Calculated properties

Crystal; Symmetry; Case; Functional; Defect formation enthalpy ΔHf [eV]
Mo2Se3S; P3m1; neutral missing selenium atom (v_Se), 1a site (0, 0, 0.62), Se-rich conditions; r2SCAN+rVV10; 2.9